Calculated properties

| crystal | space group | system | theory | remark | result | lab value |
|---|---|---|---|---|---|---|
| BIBO (BiB3O6) | - | - | HSE | - | heat of formation -2.2 eV/atom | - |
| monoclinic SnSiTe2 | Pm | - | r2SCAN+rVV10 | - | rigidity modulus 23 GPa; Young modulus 56 GPa | - |
| monoclinic K2Sb3Te6 | C2/m | - | r2SCAN+rVV10 | - | crystallographic density D_x 4.95 g/cm3; E_hull (compound itself excluded from the hull) 39 meV/atom; atomization energy per atom 2.71 eV/atom; density of states at the Fermi energy 0.46 per eV per atom | - |
| Sc2NiGe | P21/m | - | r²SCAN | - | heat of formation -0.7 eV/atom | - |
| hexagonal Y5Pt3 | P63/mcm | (0001)-oriented surface | r²SCAN | - | surface energy γ 1.0 J m-2 | - |
| LiPtGe | P63/mmc | - | r2SCAN, from the optical spectrum | - | plasma frequency ω_p of the free electrons 7.16 eV | - |
| Y3Co8Sn4 | P63mc | - | r²SCAN | - | atomic volume 17 Å³/atom | - |
| tetragonal Ba5AlI4 | I4/m | - | r²SCAN | - | atomic volume 45 Å³/atom | - |
| Sr2Ru3Ga | R-3m | - | r²SCAN | the magnetic order is undecided | largest atomic magnetic moment 0.97 μB; magnetization 0.27 T; magnitude of the spin polarization at the Fermi level 17 %; magnetic energy difference ΔE = E_other − E_FM (lowest-energy other order) 2 meV per magnetic atom | - |
| monoclinic Hf2ZrO | Cc | - | r2SCAN+rVV10 | - | incompressibility 155 GPa | - |
| Sc6As5Se | C2/m | - | phonons alone in r2SCAN, at 300 K | - | r2SCAN electron mean free path at 300 K 18.8 nm | - |
| Sr3Al2O6 | P21 | - | HSE | - | heat of formation -3.0 eV/atom | Sr3Al2O6 (Pa-3): formation enthalpy = -3544.7 kJ/mol (298 K) |
| C40 TaGe2 | - | - | r²SCAN | - | phonon-limited resistivity at 300 K along the most conductive direction (r2SCAN) 41.16 μΩ·cm; r2SCAN electrical resistivity anisotropy ratio (max/min) 1.12; Ziman resistivity ρ_e-ph at T = 77 K (r²SCAN) 7.02 μΩ·cm; temperature coefficient of resistivity (TCR) due to electron-phonon scattering at 300 K, calculated with r2SCAN 0.361 % per K; τ_Drude (300 K, r2SCAN) 7.3 fs; r2SCAN plasma frequency 3.87 eV | - |
| orthorhombic HfTaAs | Pnma | - | r²SCAN | - | √⟨v_F²⟩ 3.92 10⁵ m/s; plasma frequency ω_p along a 3.51 eV; b-axis plasma frequency 2.94 eV; c-axis plasma frequency 3.42 eV | - |
| orthorhombic BeB2C2 | Pmmn | - | HSE06, without spin-orbit coupling | - | calculated photodiode band gap 1.08 eV | - |
| orthorhombic Mg3CdS4 | Pmn21 | - | r2SCAN+rVV10 | - | lowest Γ-point optical vibrational wavenumber 54 cm-1; frequency of the highest optical mode at the Γ point (LO–TO splitting included) 423 cm-1; average frequency ω_avg of the polar lattice vibrations 255 cm-1 | - |